| formula | space group | case | theory | remark | result |
|---|---|---|---|---|---|
| monoclinic HfO2 | P21/c | S on O's site next to Ta on Hf's site | DFT (r2SCAN) | some electrons of S_O–Ta_Hf(-2) may be the host's own; a level of S_O–Ta_Hf may be missing | binding energy (S_O^- + Ta_Hf^- ⇌ (S_O-Ta_Hf)^2-, positive if bound) 0.58 eV |
| ordered Hf0.5Zr0.5O2 | Pc | yttrium on the zirconium site next to yttrium on the zirconium site, compositionally ordered alloy | hybrid DFT (HSE06) | - | binding energy (Fermi level in the middle of the gap, positive if bound) -0.17 eV; binding energy (Fermi level at the conduction band minimum, positive if bound) -0.17 eV; binding energy (neutral pair from neutral constituents, positive if bound) 0.74 eV |
| IGZO | P2/m | tin on the indium site next to fluorine on the oxygen site, compositionally ordered alloy | DFT (r2SCAN) | - | binding energy (F_O^+ + Sn_In^+ ⇌ (F_O-Sn_In)^2+, positive if bound) -0.56 eV |
| 4H-silicon carbide | - | arsenic on the silicon site next to aluminum on the silicon site | DFT (r2SCAN) | - | binding energy (Al_Si^- + As_Si^+ ⇌ (Al_Si-As_Si)^0, positive if bound) 0.44 eV |
| alpha-quartz SiO2 | P3221 | Mg on Si's site next to P on Si's site | hybrid DFT (HSE06) | the host may rearrange around Mg_Si–P_Si(+2); the host may rearrange around Mg_Si(+1); a lower state of Mg_Si(+1) may be missing | binding energy (Fermi level at the valence band maximum, positive if bound) 0.50 eV |
| baddeleyite (zirconia) | - | strontium on the zirconium site next to strontium on the zirconium site | hybrid DFT (HSE06) | the host may rearrange around Sr_Zr–Sr_Zr(-2); the host may rearrange around Sr_Zr(0) | binding energy (Sr_Zr^2- + Sr_Zr^0 ⇌ (Sr_Zr-Sr_Zr)^2-, positive if bound) 1.05 eV |
| sapphire (alumina) | - | magnesium on the aluminum site next to calcium on the aluminum site | hybrid DFT (HSE06) | the host may rearrange around Ca_Al–Mg_Al(+1) | binding energy (Ca_Al^+ + Mg_Al^0 ⇌ (Ca_Al-Mg_Al)^+, positive if bound) 0.90 eV |
| gallium nitride | - | interstitial fluorine atom next to carbon on the nitrogen site | hybrid DFT (HSE06) | C_N–F_i can rearrange into a lower defect; F_i can rearrange into a lower defect | binding energy (Fermi level in the middle of the gap, positive if bound) 0.41 eV; binding energy (Fermi level at the conduction band minimum, positive if bound) -0.33 eV; binding energy (neutral pair from neutral constituents, positive if bound) 2.14 eV |
| rutile GeO2 | P42/mnm | Ga on Ge's site next to Sb on Ge's site | PBE0 | - | binding energy (Ga_Ge^- + Sb_Ge^+ ⇌ (Ga_Ge-Sb_Ge)^0, positive if bound) 0.43 eV |
| beta-gallium oxide | - | carbon on the oxygen site next to beryllium on the gallium site | hybrid DFT (HSE06) | Be_Ga–C_O(+5) has rearranged away from the named sites; Be_Ga–C_O(+5) may not be converged | binding energy (Fermi level in the middle of the gap, positive if bound) 2.52 eV |